DFT results

| Crystal | Symmetry | System | Theory | Remark | Result |
|---|---|---|---|---|---|
| WMn | Cmmm | - | WC | - | Fermi-level density of states 0.815 states/eV per atom; average band velocity magnitude at E_F 4.556 10⁵ m/s; degree of spin polarisation around E_F 39.44 %; highest spin magnetic moment among all atomic sites 1.571 μ_B |
| Si4Ge3C | P-43m | -1.5% uniaxial strain along [111], other dimensions held | PBE | - | Fermi-level density of states 0.060 states/eV per atom; elastic strain energy 2.707 meV atom⁻¹; axial stress under uniaxial loading (tensile positive) -2.990 GPa |
| BaMnPbBi | Imm2 | - | vdW-DF-cx | - | Fermi-level density of states 0.667 states/eV per atom; highest spin magnetic moment among all atomic sites 3.947 μ_B |
| IrMoO4 | Cmmm | - | rSCAN | not the ground state | Fermi-level density of states 0.196 states/eV per atom; degree of spin polarisation around E_F 49.02 %; highest spin magnetic moment among all atomic sites 1.234 μ_B |
| SrHfBi2Sb4 | P4/mmm | +2% biaxial strain in the (001) plane | PBEsol | doubtful | Fermi-level density of states 0.570 states/eV per atom; elastic strain energy 1.909 meV atom⁻¹ |
| NiSi | Pmmn | - | PBEsol | - | Fermi-level density of states 0.274 states/eV per atom; average band velocity magnitude at E_F 5.923 10⁵ m/s |
| PdNiSi | F-43m | - | r2SCAN | - | Fermi-level density of states 0.551 states/eV per atom; average band velocity magnitude at E_F 7.326 10⁵ m/s |
| Sr2Mn2ZnSn3 | I4mm | - | r2SCAN | - | Fermi-level density of states 0.553 states/eV per atom; degree of spin polarisation around E_F -21.53 %; highest spin magnetic moment among all atomic sites 3.705 μ_B |